* monoclinic K3La2ThS6 (C2/m): r2SCAN+rVV10 perceptual lightness L* 42, a* coordinate in CIELAB color space 7, CIELAB yellow-blue coordinate b* -6, chroma (C*ab) 10
* trigonal Sr2AgIn6 (P-3m1): r2SCAN meta-GGA perceptual lightness L* 84, a* coordinate in CIELAB color space 0.00, CIELAB yellow-blue coordinate b* 3, chroma (C*ab) 3
* monoclinic MgPdSn2 (P21/m): r2SCAN meta-GGA perceptual lightness L* 84, a* coordinate in CIELAB color space 1, CIELAB yellow-blue coordinate b* 0.00, chroma (C*ab) 1
* monoclinic MgNi4Sn5 (C2/m): r2SCAN meta-GGA perceptual lightness L* 81, a* coordinate in CIELAB color space -1, CIELAB yellow-blue coordinate b* 11, chroma (C*ab) 11
* cubic Rb4InGe3Br12 (Im-3m): r2SCAN+rVV10 perceptual lightness L* 62, a* coordinate in CIELAB color space -9, CIELAB yellow-blue coordinate b* 1, chroma (C*ab) 9
* tetragonal ZnIn12Bi3 (P4/mmm): r2SCAN meta-GGA perceptual lightness L* 92, a* coordinate in CIELAB color space 0.00, CIELAB yellow-blue coordinate b* -1, chroma (C*ab) 1
* orthorhombic Ta3GaC (Cmcm): r2SCAN meta-GGA perceptual lightness L* 77, a* coordinate in CIELAB color space 1, CIELAB yellow-blue coordinate b* 5, chroma (C*ab) 5
* orthorhombic Ag4InGa (Cmcm): r2SCAN meta-GGA perceptual lightness L* 89, a* coordinate in CIELAB color space -1, CIELAB yellow-blue coordinate b* 0.00, chroma (C*ab) 1
* tetragonal La2MgAu4Zn3 (P-4m2): r2SCAN meta-GGA perceptual lightness L* 83, a* coordinate in CIELAB color space 0.00, CIELAB yellow-blue coordinate b* 13, chroma (C*ab) 13
* orthorhombic MgNi6Ga5 (Cmmm): r2SCAN meta-GGA perceptual lightness L* 71, a* coordinate in CIELAB color space -3, CIELAB yellow-blue coordinate b* 3, chroma (C*ab) 4
* orthorhombic Rh4CuGa3 (Pmmm): r2SCAN meta-GGA perceptual lightness L* 77, a* coordinate in CIELAB color space 2, CIELAB yellow-blue coordinate b* 2, chroma (C*ab) 3
* La2NiPd3Ga2 (P3m1): r2SCAN meta-GGA perceptual lightness L* 75, a* coordinate in CIELAB color space -1, CIELAB yellow-blue coordinate b* 6, chroma (C*ab) 6
* tetragonal Ru5CuSi4 (P4/mmm): r2SCAN meta-GGA perceptual lightness L* 72, a* coordinate in CIELAB color space 4, CIELAB yellow-blue coordinate b* 3, chroma (C*ab) 5
* rhombohedral NaCu6Se4 (R-3m): r2SCAN meta-GGA perceptual lightness L* 62, a* coordinate in CIELAB color space -3, CIELAB yellow-blue coordinate b* 13, chroma (C*ab) 14
* tetragonal La2CuSb4 (P-4m2): r2SCAN+rVV10 perceptual lightness L* 69, a* coordinate in CIELAB color space 1, CIELAB yellow-blue coordinate b* 1, chroma (C*ab) 1
* tetragonal Ba2Pt4Ge3As (P-4m2): r2SCAN meta-GGA perceptual lightness L* 79, a* coordinate in CIELAB color space -1, CIELAB yellow-blue coordinate b* 16, chroma (C*ab) 16